First-principles data

* amorphous SiO2 surface with an OH density of 4.1 nm⁻², (ethylcyclopentadienyl)(pyrrolyl)ruthenium adsorbed, surface cell area 1.45 nm², p = 10 Pa: transition-state theory on r²SCAN+rVV10 (remark: not checked against measurements; one patch of a glass that a learned potential made; the slab has a lower form) log10(θ) at adsorption-desorption equilibrium for the intact molecule, 250 °C, reactions ignored -1.1
* bare W(110), (cyclopentadienyl)tris(dimethylamido)hafnium adsorbed on a full inhibitor layer of acetic acid (bound by AcOH → C2H3O2* + ½ H2; 7.4 per nm²), 1.48 nm² cell, gas at 10 Pa: transition-state theory on r²SCAN+rVV10 (remark: not checked against measurements; with estimated vibrations) log10(θ) at adsorption-desorption equilibrium for the intact molecule, 250 °C, reactions ignored -10.2
* bare Ru(0001), dichlorobis(cyclopentadienyl)hafnium adsorbed on a full inhibitor layer of aniline (bound by aniline → C6H6N* + ½ H2; 1.9 per nm²), 1.57 nm² cell, gas at 10 Pa: transition-state theory on rev-vdW-DF2//r²SCAN+rVV10 (remark: not checked against measurements; with estimated vibrations) log10(θ) at adsorption-desorption equilibrium for the intact molecule, 250 °C, reactions ignored -5.7
* amorphous Si3N4 with 4.3 NH2 and 4.3 NH per nm², carrying the product of N-H* + Ru(C6H6)(chd) → N-Ru(C6H6)(chd·H)*, H2 adsorbed, surface cell area 1.16 nm², p = 10 Pa: transition-state theory on HSE06-D3(BJ)//r²SCAN+rVV10 (remark: not checked against measurements; one patch of a glass that a learned potential made; the precursor's own reaction is doubtful; the slab has a lower form) log10(θ) at adsorption-desorption equilibrium for the intact molecule, 250 °C, reactions ignored -7.2
* TiN(100) (clean surface), (2,4-dimethylpentadienyl)(ethylcyclopentadienyl)ruthenium adsorbed on a full inhibitor layer of aniline (bound by aniline → C6H6N* + ½ H2; 4.5 per nm²), surface cell area 1.78 nm², p = 10 Pa: transition-state theory on r²SCAN+rVV10 (remark: not checked against measurements; its electronic state is in doubt; with estimated vibrations) log10(θ) at adsorption-desorption equilibrium for the intact molecule, 250 °C, reactions ignored -10.6
* clean (111) facet of Cu, (cyclopentadienyl)tris(dimethylamido)hafnium adsorbed on a full inhibitor layer of acetylacetone (enol) (bound by Hacac → C5H7O2* + ½ H2; 2.7 per nm²), surface cell area 1.48 nm², p = 10 Pa: transition-state theory on r²SCAN+rVV10 (remark: not checked against measurements; the inhibitors move aside, over an unknown barrier; with estimated vibrations) log10(θ) at adsorption-desorption equilibrium for the intact molecule, 250 °C, reactions ignored -9.3
* amorphous Al2O3 surface with an OH density of 7.2 nm⁻², H2 adsorbed on a full inhibitor layer of chlorotrimethylsilane (bound by SiMe3Cl + H* → SiC3H9* + HCl; 2.7 per nm²), surface cell area 1.11 nm², p = 10 Pa: transition-state theory on r²SCAN+rVV10 (remark: this method missed its lab check on layers' densities and losses; one patch of a glass that a learned potential made; the slab has a lower form) log10(θ) at adsorption-desorption equilibrium for the intact molecule, 250 °C, reactions ignored -9.1
* amorphous HfO2 surface with an OH density of 6.7 nm⁻², 1-hexyne adsorbed, surface cell area 1.19 nm², p = 10 Pa: transition-state theory on ωB97M-V//r²SCAN+rVV10 (remark: not checked against measurements; one patch of a glass that a learned potential made) log10(θ) at adsorption-desorption equilibrium for the intact molecule, 250 °C, reactions ignored -3.6